Calculated properties

- amorphous MoO3, OH coverage 4.1 nm⁻² (native MoOx model), reaction [C6H6N]* + MoCl5 → Cl* + [C6H6N]MoCl4 at a full inhibitor layer of aniline (bound by aniline + OH* → C6H6N* + H2O; 2.7 per nm²), 1.46 nm² cell: optB88-vdW//r2SCAN+rVV10 (remark: not checked against measurements; one patch of a glass that a learned potential made) ΔE, separated reactants → adsorbed products -0.15 eV
- Ge (space group P63/mmc), Ga on Ge's site at the I3 (T2) stacking fault on (0001), charge -1: PBEsol on rescaled r2SCAN geometries (VASP) (remark: not checked against measurements) ΔE_seg (site adjacent to the fault plane, nearest position, negative = segregation favored) -0.009 eV, segregation energy at the lowest-energy site near the fault (negative = bound) -0.011 eV
- H-loss channel forming SeF⁻ in DEA to gaseous SeHF: ωB97M-V//ωB97X-D3(BJ) (remark: not checked against measurements) thermodynamic energy threshold E_thr at 0 K 0.82 eV
- Ca-Ti co-doped wurtzite AlN with 16.7% Ca and 16.7% Ti on the cation sites, (0001) film at +3% biaxial strain, one quasi-random Al32Ca8Ti8N48 cell: r2SCAN (remark: the same calculation in r2SCAN+rVV10 missed its lab check) electromechanical coupling factor kt² 16.6 %
- SiH3SiHSiH3 on Ni-terminated delta-Ni2Si(100) (axes b < a < c): rev-vdW-DF2 (remark: a bond is so stretched that an adsorbate may be little more than its pieces; some starts fell apart, so it may be short-lived) shortest Si-Ni distance (adsorbate Si, surface Ni) 2.28 angstrom, shortest H-Ni distance (adsorbate H, surface Ni) 1.54 angstrom, shortest Si-Si bond length at the adsorbate/surface interface 2.64 angstrom, d_max(Si-H) within the adsorbate 1.77 angstrom, length of the Si–Si bond in the adsorbed state 2.50 angstrom
- α-cristobalite SiO2(101) with 4.9 single silanols per nm², surface O atom (bonded to Si, and to Ge of the adsorbate; 0.1 Å below the adsorbate-free surface's top heavy atom) beside the adsorbed product of the step Ge-O-H* + Hf(NMe2)4 → Ge-O-Hf(NMe2)3* + HNMe2 (earlier: GeCl4 binds at O-H and loses Cl as HCl, then H2O replaces the grafted group's Cl with OH, releasing HCl (three times)), coverage 0.61 per nm²: PBEsol ΔSCF on r2SCAN+rVV10 geometries (remark: its lab check passed, but had no case like this; the product may have lower forms) O 1s core-electron binding energy (CEBE) from the adsorbate-free substrate's vacuum level on a scale anchored to one measured line 537.35 eV, binding energy offset of the oxygen 1s photoemission peak from the substrate's own peak -0.59 eV
- the reaction H2O* → OH* + H* on Al/Ni-terminated NiAl(110) precovered with 10.7 O per nm², 0.94 nm² cell: optB88-vdW//rev-vdW-DF2 (remark: the same calculation in rev-vdW-DF2 missed its lab check on clean surfaces' barriers; the surface itself rearranges; an adsorbed state may be short-lived; the barrier may be too high, as the path starts above the reactants' lowest state) activation barrier for the back reaction starting from separately adsorbed products 1.54 eV
- the aqueous cleavage of the Si-O bond of SiF3-OSiH3 (a cluster model of SiO2) by NH2O⁻, 3 further explicit waters, etchant at 1 mol/L, associative path: r2SCAN-D4/SMD//B3LYP-D4 (remark: this method missed its lab check) ΔG_RC relative to isolated reactants (T = 25 °C) 42.4 kJ/mol, Gibbs free energy of the first intermediate (adduct) relative to the separated reactants at 25 °C -43.2 kJ/mol, Gibbs energy change from the separated reactants to transition state 2 (formation of the Si–O bond accompanied by hydrogen transfer) at 25 °C -24.7 kJ/mol, second-intermediate free energy referenced to the free reactants (adduct, 25 °C) -83.3 kJ/mol, relative Gibbs energy of TS3 (Si-N scission, 25 °C, separated reactants = 0) -52.4 kJ/mol, G_rel of the 3rd intermediate (adduct, T = 25 °C, zero at isolated reactants) -80.5 kJ/mol
- surface reaction CC(O)CC(C)O_ads → CC(O)CCO_ads + C_ads over Mo(321): rev-vdW-DF2 carbon–carbon distance in the transition structure (bond being broken) 2.06 angstrom, imaginary frequency of the transition state (magnitude, rigid slab) 391 cm^-1, net charge on the adsorbate at the saddle point (Bader partitioning) -3.76 e, change in forward activation energy on including zero-point energy -0.10 eV
- amorphous In-Ga-Zn oxide (In:Ga:Zn = 5:1:3), Zn atom (bonded to 4 O; 3.78 Å from the defect) at an O vacancy holding one H (charge +1; as H on metal; the missing O was bonded to 2 In and 2 Zn; nearest metals Zn at 1.7 Å, In at 2.5 Å, In at 2.7 Å, Zn at 2.8 Å and Ga at 3.1 Å): r2SCAN (remark: not checked against measurements; a learned potential made the glass; includes a lasting rearrangement of the glass; without the cell's charged background, about 0.2 eV higher per unit of positive charge; with the core hole its sign may differ) ΔE_B(Zn 1s, initial state) with respect to the pristine-film Zn average -0.16 eV, Zn 1s binding energy shift in the initial-state approximation, relative to the same atom without the defect -0.12 eV
- W adatom on single-layer 1T-HfS2, unreacted with the surface: rev-vdW-DF2 (remark: the same calculation in r2SCAN+rVV10 missed its lab check) adsorption energy relative to the isolated gas-phase atom (positive = exothermic) 5.11 eV
- hexagonal La2O3 (space group P-3m1), Fe on La's site, in its lowest form at each charge: HSE06 (remark: the supercell may bias an open shell's anisotropy; not checked against measurements) slope of the defect formation energy versus biaxial strain in the (001) plane (tensile positive) for charge state 0 160 meV/%, lowest slope of formation energy vs. tensile strain among defect orientations, uniaxial stress along [100], charge 0 26 meV/%, strain sensitivity of the defect formation energy under [100] uniaxial tensile stress, signed maximum over orientations (q = 0) 28 meV/%
- bare (10-10) face of GaN, C atom (bonded to 2 O and C, and to N of the surface) of intact adsorbed acetic acid, coverage 1.01 per nm²: PBEsol ΔSCF on r2SCAN+rVV10 geometries (remark: its lab check passed, but had no case like this; at best metastable, as a reacted form is lower) C 1s core-electron binding energy (CEBE) from the adsorbate-free substrate's vacuum level on a scale anchored to one measured line 292.66 eV
- elementary step CH2C(CH)CCH* → CH2C(C)CCH* + H* on the Ru/Si-terminated (110) surface of RuSi in the CsCl structure type: rev-vdW-DF2 (remark: this method missed its lab check; the surface itself rearranges) E_a from the adsorbed reactant 1.05 eV
- In2Se3 monolayer (α-In2Se3 type), at -1% biaxial strain, relaxed from a polar start, fourfold metal below and sixfold above: HSE06 on r2SCAN+rVV10 geometries (remark: not checked against measurements; another form is lower than the polar one) 2D polarization P_z (+z upward, normal to the layers) -12.52 pC/m, electrostatic potential jump across the slab, top minus bottom vacuum -1.414 V
- Ti(CH3)2Cp2 adsorbed on Si-terminated C54-TiSi2(111): optB88-vdW//rev-vdW-DF2 (remark: the same calculation in rev-vdW-DF2 missed its lab check on binding energies) adsorption Gibbs free energy ΔG_ads(T, p) at T = 200 °C and p = 10 Pa, harmonic approximation 0.52 eV, adsorption Gibbs free energy ΔG_ads(T, p) at T = 300 °C and p = 10 Pa, harmonic approximation 0.79 eV, adsorption Gibbs free energy ΔG_ads(T, p) at T = 400 °C and p = 10 Pa, harmonic approximation 1.05 eV
- non-crystalline Si3N4, one Kr atom, at one cell's lowest site, centred 2.68 Å from the nearest atom of the undisturbed glass, closest contact Kr to Si 2.77 Å: r2SCAN on r2SCAN+rVV10 geometries (remark: not checked against measurements; a learned potential made the glass) solution energy (relative to the free gas, negative if bound) 2.03 eV
- the gas-phase dissociative electron attachment e⁻ + Se(SH) → Se + SH⁻: r2SCAN-D4//ωB97X-D3(BJ) (remark: not checked against measurements) thermodynamic energy threshold E_thr at 0 K 0.65 eV
- gas-phase reaction SbH2(iPr) → SbH2 + iPr: ωB97M-V//PBE0-D3(BJ) ΔH_diss(298 K) of the bond 209.5 kJ/mol, reaction free energy at 298 K and 1 bar 158 kJ/mol, reaction free energy at 500 K and 1 bar 124 kJ/mol, reaction free energy at 700 K and 1 bar 90 kJ/mol
- aqueous cleavage of the B-O bond of [B(OH)3-OH]⁻ by H2O2 (keeping its O-O bond), 3 further explicit waters, etchant at 1 mol/L, dissociative path: B3LYP-D4/C-PCM (remark: this method missed its lab check) Gibbs energy change at 25 °C on going from the structure at the foot of the ωB97M-V barrier to the one at its top 37.6 kJ/mol
- AlN, interstitial carbon atom, net spin 1 μB at charge -1 and 0 μB at charge -2, in a metastable form at charge -2: HSE06 (remark: such values missed their lab check) emission linewidth at 0 K for hole capture by the -2 charge state 0.56 eV
- amorphous In-Zn oxide (In:Zn = 1:1), In atom (bonded to 6 O; 2.51 Å from the defect) at interstitial H (charge -1; as a hydroxyl; nearest metals Zn at 2.4 Å, Zn at 2.5 Å, In at 2.5 Å, In at 2.6 Å and In at 2.7 Å): r2SCAN (remark: not checked against measurements; a learned potential made the glass; it may ionize in a larger cell; metals trap two of the electrons, and in HSE06 such forms are almost never as stable as charge +1; includes a lasting rearrangement of the glass; without the cell's charged background, about 0.2 eV higher per unit of positive charge; with the core hole its sign may differ) ΔE_B(In 1s, initial state) with respect to the pristine-film In average -0.22 eV, In 1s binding energy shift in the initial-state approximation, relative to the same atom without the defect 0.15 eV
- PF on Pt(111): optB88-vdW//rev-vdW-DF2 (remark: the same calculation in rev-vdW-DF2 missed its lab check) reaction energy to form it from the gases HF, PH3 and H2 -2.66 eV
- reaction TiCp(NH)Cl2* → Ti(HCl)CpNCl* on N/Ti-terminated TiN(100): harmonic transition-state theory on r2SCAN+rVV10//rev-vdW-DF2 (remark: the same calculation in rev-vdW-DF2 missed its lab check on barriers; only an estimate, as no saddle converged) log10 of the rate constant of the forward reaction in s⁻¹ at 200 °C -14.3, log10 of the rate constant of the forward reaction in s⁻¹ at 300 °C -9.2, log10 of the rate constant of the forward reaction in s⁻¹ at 400 °C -5.6, log10 k_r (s⁻¹) for the reverse reaction at 300 °C 13.1